crystal; symmetry; case; functional; remark; formation energy from the elements [eV/atom]; measured
Zn2Ni3In; R-3m, #166; -; r2SCAN; -; 0.08; -
V3Ni2; I4/mmm; -; HSE06; -; -0.11; -
TiHfGe; P4/nmm, #129; -; LDA; doubtful: it includes the strain energy of another functional's geometry; -0.45; -
CaHg2; Imma; -; r2SCAN; doubtful; -0.53; CaHg2 (phase not stated): formation enthalpy -169 kJ/mol (298 K, Knudsen effusion mass spectrometry)
TaNbPt8; P4/m, #83; -; HSE06; -; -0.66; -
Nb3CON; Imm2, #44; -; r2SCAN; -; -1.32; -
ScTiAg; P4/nmm, #129; -; PBEsol+SOC; doubtful: it includes the strain energy of another functional's geometry; -0.09; -
TaZr2S6; P-3m1, #164; -; HSE06+D3(BJ); -; -1.61; -
ZnSiPBi; I212121, #24; -; PET-OMat-S+D3(BJ) (machine-learned potential); -; 0.10; -
Zn2TiSnO6; R3, #146; -; PBEsol; -; -2.01; -
CsGaCdBr6; P312; -; MACE-MPA-0 (machine-learned potential); -; -1.21; -
Ca2AsF; Pmmn; -; SevenNet-l3i5 (machine-learned potential); -; -2.19; -
NaAg2BiBr3Cl3; P1, #1; -; TM; doubtful: it includes the strain energy of another functional's geometry; -0.93; -
Nb5WSn2; P-4m2, #115; -; TM; doubtful: it includes the strain energy of another functional's geometry; -0.24; -
Sn2PtTe6; P-3m1, #164; -; rVV10; -; -0.18; -
ScBrI2; C2/m, #12; -; r2SCAN+D3(BJ); -; -1.80; -
TaNb2C2; R-3m, #166; -; vdW-DF-cx; -; -0.65; -
CaHgF4; P4/nmm; 2 + 2 superlattice; PET-MAD-S 1.6 (machine-learned potential); -; -2.95; -
Fr5HBr4; I4/m, #87; -; PBEsol; -; -1.46; -
SrFe2S4; I4/m, #87; -; PBEsol; -; -0.93; -
ScGa2AlN4; P2/m; -; RPA@r2SCAN; doubtful: it includes the strain energy of another functional's geometry; -0.90; -
Hg3PbS3Te; Pmn21, #31; -; PET-OMat-S+D3(BJ) (machine-learned potential); -; -0.24; -
RbOsF6; R-3m, #166; -; vdW-DF2; -; -2.48; -
Sc4P3Se; Pm-3m, #221; -; PBEsol; -; -1.64; -